Computed values

Q: What does BEEF-vdW give for the Ni_{Co} defect in CrMn2Co (Fm-3m) (1/8 substitution) (remark: doubtful: it includes the strain energy of another functional's geometry)?
A: The substitution energy is 0.3 eV.

Q: What does DFT-r2SCAN give for Fe substituting for Rh in Ca4RhAg3 (R-3m) (1 in 4)?
A: The mean density of states in a window of roughly ±0.4 eV centred on EF is 0.527 states/eV per atom, the spin polarization ratio near the Fermi energy is -2.58 % and the largest atomic spin magnetic moment is 3.314 μB.

Q: What does DFT-PBEsol give for MnAu2Ag6 (P-1)?
A: The mean density of states in a window of roughly ±0.4 eV centred on EF is 0.340 states/eV per atom, the spin polarization ratio near the Fermi energy is -18.64 % and the largest atomic spin magnetic moment is 4.080 μB.

Task: estimate the DFT-r2SCAN result for NbV2 (Fd-3m) (remark: doubtful: the average over energy may be far from the value at the Fermi level itself, and can even change the other way).
Answer: mean density of states in a window of roughly ±0.4 eV centred on EF 1.291 states/eV per atom

Task: estimate the DFT-PBEsol result for a ScZrSi(100) slab (P4/nmm) (4.0 Å slab).
Answer: mean density of states in a window of roughly ±0.2 eV centred on EF 1.659 states/eV per atom

Q: What does DFT-PBEsol give for an Ag7Cu2(100) slab (C2/m) (13.0 Å slab)?
A: The γ_surf is 1.4 J/m^2.

Task: estimate the WC result for the Ta_{Nb} defect (next to 6 C) in Nb2W4C3N3 (P3m1) (25% Ta doping).
Answer: mean density of states in a window of roughly ±0.4 eV centred on EF 0.269 states/eV per atom

Q: What does DFT-r2SCAN give for NiAs-type AlAs (P6_3/mmc)?
A: The mean density of states in a window of roughly ±0.4 eV centred on EF is 0.178 states/eV per atom.

Q: What does DFT-HSE06 give for a MgSc2Co(110) slab (P4/mmm) (8.8 Å slab)?
A: The vacuum work function is 3.6 eV.

Q: What does vdW-DF give for SrLa3Pd4As4 (C2/m) (remark: doubtful: it includes the strain energy of another functional's geometry)?
A: The mixing energy relative to LaPdAs and SrPdAs in the P63/mmc structure is -14.35 meV per atom.

In experiments on bulk Mg2SiO4 (forsterite, Pnma), the band gap is 8.7 eV (300 K, normal-incidence specular reflectance).
Task: estimate the DFT-HSE06 result for the (010) surface of Mg2SiO4 (Fddd) (11.6 Å film).
Answer: computed energy gap 5.4 eV

Q: What does DFT (LDA) give for a Cu2SiSe3(100) slab (Cmc2_1) (5.7 Å slab) (remark: doubtful: it includes the strain energy of another functional's geometry)?
A: The γ_surf is 0.4 J/m^2.

Task: estimate the DFT-r2SCAN result for Mn substituting for Cr in CrVMoO7 (P-1) (1 in 4).
Answer: net μ_spin per cell 13 μB and largest atomic spin magnetic moment 3.364 μB

Q: What does DFT-PBEsol give for the neutral V_{Si} defect (next to 3 Co, 4 Hf, 1 Si and 1 Zr) in Hf2ZrCo2Si3 (Cmcm) (48-atom supercell)?
A: The mean density of states in a window of roughly ±0.4 eV centred on EF is 0.753 states/eV per atom.

Experiment gives NaH (Fm-3m) a bulk modulus of 19 GPa (NaCl).
Task: estimate the DFT-PBEsol result for rock-salt NaH.
Answer: B0 24 GPa

Task: estimate the TASK result for the P_{Mg} defect (site 1 of 2) in β-MgMoO4 (25% P doping) (remark: doubtful: differences from other cells or methods may come from unequal k-meshes, smearings or other settings).
Answer: largest atomic spin magnetic moment 0.810 μB

Q: What does DFT-r2SCAN give for the (010) surface of Fe5As (Cmmm) (5.9 Å film)?
A: The net magnetization is 2.5 μB per atom.

Task: estimate the DFT-r2SCAN result for a neutral Co vacancy in B2 CoFe (Pm-3m) (32-atom cell, Fe-rich).
Answer: formation energy E_f 1.6 eV

Task: estimate the rev-vdW-DF2 result for a 2D form of NbMo3S8 (Cm) (1-layer-thick film).
Answer: mean density of states in a window of roughly ±0.2 eV centred on EF 0.283 states/eV per atom

Task: estimate the DFT-HSE06 result for the Se_{Si} defect (site 2 of 2) in Y2Si2O7 (P2_1/m) (1/8 substitution).
Answer: substitution energy 7.0 eV

Q: What does DFT-PBEsol give for Zr substituting for Hf in ScHfCoZn (P4mm) (25% Zr)?
A: The mean density of states in a window of roughly ±0.4 eV centred on EF is 0.777 states/eV per atom and the spin polarization ratio near the Fermi energy is -2.77 %.

Task: estimate the PET-OMat-S (machine-learned potential) result for TiNb2Mo3 (P4/mmm).
Answer: stiffness matrix element C44 9.40 GPa, νH 0.437, speed of sound (longitudinal, polycrystalline) 5.071 km s⁻¹, vt (polycrystal) 1.696 km s⁻¹ and elastic Debye temperature θD 225.3 K

Q: What does SCAN+rVV10 give for the neutral V_{N} defect in Ti2SnN (P6_3/mmc) (32-atom supercell)?
A: The mean density of states in a window of roughly ±0.4 eV centred on EF is 0.643 states/eV per atom.

Task: estimate the HSE12s result for a 2D form of InCrS3 (Cmc2_1) (2-layer).
Answer: CBM depth below vacuum 4.7 eV